1. Rb₂KCu₃P₂ in R3̄m, No. 166: HSE06 D_calc 3.725 g/cc, mean nearest-neighbour (NN) spacing 2.724 Å, lattice parameter along the a axis 5.957 Å, c lattice constant 20.13 Å, average nearest-neighbor distance around P (CN = 3) 2.250 Å
2. Tl₈S₂TeSe in P1̄, No. 2: PBEsol D_calc 8.554 g/cc, mean nearest-neighbour (NN) spacing 2.926 Å, lattice parameter along the a axis 7.043 Å, unit-cell parameter b 7.043 Å, c lattice constant 8.817 Å, average nearest-neighbor distance around Se (CN = 6) 3.015 Å
3. PbCu₂O₂ in I4₁/amd, No. 141: HSE06 D_calc 8.019 g/cc, mean nearest-neighbour (NN) spacing 1.973 Å, lattice parameter along the a axis 5.532 Å, c lattice constant 9.915 Å, average nearest-neighbor distance around Pb (CN = 6) 2.679 Å
4. Sc4TeS in Imma: PBEsol D_calc 4.224 g/cc, mean nearest-neighbour (NN) spacing 2.708 Å, lattice parameter along the a axis 5.383 Å, unit-cell parameter b 5.449 Å, c lattice constant 18.20 Å, average nearest-neighbor distance around S (CN = 6) 2.737 Å
5. Zr₆AlCrO₂ in Amm2, No. 38: r2SCAN D_calc 6.480 g/cc, mean nearest-neighbour (NN) spacing 2.395 Å, lattice parameter along the a axis 8.830 Å, unit-cell parameter b 3.351 Å, c lattice constant 11.40 Å, average nearest-neighbor distance around Al (CN = 8) 2.876 Å
6. FeOs₃In₁₂ in Amm2, No. 38: r2SCAN D_calc 9.319 g/cc, mean nearest-neighbour (NN) spacing 2.651 Å, lattice parameter along the a axis 7.316 Å, unit-cell parameter b 9.860 Å, c lattice constant 9.902 Å, average nearest-neighbor distance around Os (CN = 9) 2.774 Å
7. Cd3AlGa2As3Se3 in Cm: r2SCAN D_calc 5.242 g/cc, mean nearest-neighbour (NN) spacing 2.495 Å, lattice parameter along the a axis 7.132 Å, unit-cell parameter b 12.35 Å, c lattice constant 7.338 Å, β (conventional cell) 108.9 degrees
8. Cu₃NiTe₃Se in R3m, No. 160: r2SCAN D_calc 6.407 g/cc, mean nearest-neighbour (NN) spacing 2.419 Å, lattice parameter along the a axis 7.997 Å, c lattice constant 9.984 Å, average nearest-neighbor distance around Te (CN = 4) 2.539 Å, average nearest-neighbor distance around Se (CN = 4) 2.354 Å